DFT results

- one B atom on free-standing pristine hexagonal bilayer SiO2: r²SCAN+rVV10 (remark: not checked against measurements; roughly relaxed, and needn't be a minimum or a saddle) energy relative to the free atom (held at the neck of the widest channel) -0.10 eV
- single Ir atom on freestanding 1T-HfSe2 monolayer with one Se vacancy in the top Se layer: HSE06+rVV10 on r²SCAN+rVV10 geometries (remark: the same calculation in r2SCAN+rVV10 missed its lab check; may not be converged) saddle-point energy for permeation relative to the free atom -5.57 eV, saddle-point energy for permeation through the sheet, relative to an adatom on the pristine sheet -0.78 eV
- one Cr atom on free-standing pristine monolayer 1T-HfS2: r²SCAN+rVV10 (remark: this method missed its lab check; may not be converged) saddle-point energy for permeation relative to the free atom 1.00 eV, formation energy of the pass-through transition state, referenced to bulk Cr 4.75 eV
- Ta adatom on freestanding h-BN monolayer with a one-ring, six-atom pore, 6 rim atoms each bonded to one H: RPBE on r²SCAN+rVV10 geometries (remark: the same calculation in r2SCAN+rVV10 missed its lab check) saddle-point energy for permeation relative to the free atom -0.55 eV, saddle-point energy for permeation through the sheet, relative to an adatom on the pristine sheet -0.45 eV
- isolated Ni atom on suspended single-layer h-BN containing a V_B, strained 6% biaxially in tension: r²SCAN+rVV10 (remark: this method missed its lab check; the top is a crossing of two electronic states) saddle-point energy for permeation relative to the free atom -8.05 eV, formation energy of the pass-through transition state, referenced to bulk Ni -3.20 eV, saddle-point energy for permeation through the sheet, relative to an adatom on the pristine sheet -6.92 eV
- one W atom on free-standing monolayer 1H-MoS2 with O substituting both S atoms of one column: RPBE on r²SCAN+rVV10 geometries (remark: the same calculation in r2SCAN+rVV10 missed its lab check) saddle-point energy for permeation relative to the free atom -0.34 eV, saddle-point energy for permeation through the sheet, relative to an adatom on the pristine sheet 0.96 eV
- one Ga atom on free-standing graphene with a trivacancy: RPBE on r²SCAN+rVV10 geometries (remark: the same calculation in r2SCAN+rVV10 missed its lab check; the path didn't fully converge) saddle-point energy for permeation relative to the free atom -2.33 eV, saddle-point energy for permeation through the sheet, relative to an adatom on the pristine sheet -1.85 eV
- one Cr atom on free-standing monolayer 1H-MoS2 with two S vacancies, one in each face and as close as they can be: HSE06+rVV10 on r²SCAN+rVV10 geometries (remark: the same calculation in r2SCAN+rVV10 missed its lab check; the top is a crossing of two electronic states) saddle-point energy for permeation relative to the free atom 0.94 eV, saddle-point energy for permeation through the sheet, relative to an adatom on the pristine sheet 2.16 eV
- single Ni atom on unsupported 1H-phase WSe2 monolayer with one substitutional O at an upper-face Se site: rev-vdW-DF2 on r²SCAN+rVV10 geometries (remark: the same calculation in r2SCAN+rVV10 missed its lab check) saddle-point energy for permeation relative to the free atom -0.42 eV, saddle-point energy for permeation through the sheet, relative to an adatom on the pristine sheet 2.36 eV
- one Mg atom on free-standing monolayer 1T-TiS2 with one S vacancy in the upper face: rev-vdW-DF2 on r²SCAN+rVV10 geometries (remark: the same calculation in r2SCAN+rVV10 missed its lab check) saddle-point energy for permeation relative to the free atom -0.05 eV, saddle-point energy for permeation through the sheet, relative to an adatom on the pristine sheet 2.38 eV
- Ru (single atom) / free-standing pristine 1L InSe: HSE06+rVV10 on r²SCAN+rVV10 geometries (remark: the same calculation in r2SCAN+rVV10 missed its lab check; may not be converged) saddle-point energy for permeation relative to the free atom -1.44 eV
- single Mn atom on freestanding 1T-PtSe2 monolayer with one Se vacancy in the top Se layer: rev-vdW-DF2 on r²SCAN+rVV10 geometries (remark: the same calculation in r2SCAN+rVV10 missed its lab check; the top is a crossing of two electronic states) saddle-point energy for permeation relative to the free atom -2.24 eV, saddle-point energy for permeation through the sheet, relative to an adatom on the pristine sheet -0.33 eV
- one C atom on free-standing monolayer h-BN with a divacancy: RPBE-D3(0) on r²SCAN+rVV10 geometries (remark: r2SCAN+rVV10 missed the one such barrier measured; the top is a crossing of two spin states, not a saddle; partly strain, at r2SCAN+rVV10's lattice constant) saddle-point energy for passage through the sheet relative to the isolated atom -7.95 eV
- one Fe atom on free-standing monolayer 1H-MoS2 with O substituting both S atoms of one column: RPBE on r²SCAN+rVV10 geometries (remark: the same calculation in r2SCAN+rVV10 missed its lab check) saddle-point energy for permeation relative to the free atom 1.79 eV, saddle-point energy for permeation through the sheet, relative to an adatom on the pristine sheet 3.36 eV
- unsupported defect-free monolayer hexagonal BN carrying a single selenium atom: rev-vdW-DF2 on r²SCAN+rVV10 geometries (remark: r2SCAN+rVV10 missed the one such barrier measured; bonds of the sheet break open; partly strain, at r2SCAN+rVV10's lattice constant) saddle-point energy for passage through the sheet relative to the isolated atom 6.74 eV
- Fe adatom on freestanding h-BN monolayer with a one-ring, six-atom pore, 6 rim atoms each bonded to one H: RPBE on r²SCAN+rVV10 geometries (remark: the same calculation in r2SCAN+rVV10 missed its lab check; a lower path may be missing) saddle-point energy for permeation relative to the free atom 0.49 eV, saddle-point energy for permeation through the sheet, relative to an adatom on the pristine sheet 0.34 eV